First-principles data

HSE run on rhombohedral NaLi3Au4Br8 (R-3m, No. 166), biaxially strained by -1.2% in the (0001) plane finished: a = 8.329 Å, lattice parameter c = 22.99 Å, mass density = 5.305 g/cm³, avg. NN distance rNN = 2.503 Å, minimum first-shell distance around Li = 2.744 Å, longest Li–neighbour distance in the first coordination sphere = 2.793 Å
WC run on tetragonal Mo2FeB2 (molybdenum iron boride) (P4/mbm, No. 127), biaxially strained by +1.6% in the (110) plane finished: DOS within ~0.2 eV of EF = 0.548 states/eV per atom, electron spin polarization in an energy window around EF = -30.36 %, maximum local spin moment = 1.730 μ_B
MS1 run on hexagonal TaC2 (P6/mmm, No. 191) finished: volume per atom = 9.2 Å³ per atom
LAK run on rhombohedral CaSbO3 (R-3, No. 148), shear strain of +4.5% between the [11-20] and [0001] directions finished: optical transition energy (median) = 6.834 eV, strain energy per atom = 4.638 meV atom⁻¹, shear stress component = 2.316 GPa
DFT-LDA run on monoclinic HgBr3 (C2, No. 5) finished: conduction-band effective mass = 0.48 m_e
MS2 run on trigonal SnGe2STe2 (P-3m1, No. 164), P = 3 GPa finished: DOS within ~0.2 eV of EF = 0.067 states/eV per atom
r²SCAN run on monoclinic Cd3Zn3S4Se2 (C2/m, No. 12) finished: ΔEf = -0.64 eV/atom
PET-OMat-S (machine-learned potential) run on orthorhombic Hf2MgSi2 (Immm, No. 71) finished: Voigt–Reuss–Hill shear modulus = 82.78 GPa, E_Hill = 203.1 GPa, Poisson's ratio (Voigt–Reuss–Hill average) = 0.227, polycrystalline longitudinal sound velocity = 5.329 km/s, transverse sound velocity vt of the polycrystalline aggregate = 3.168 km/s, θD from the mean sound velocity = 401.4 K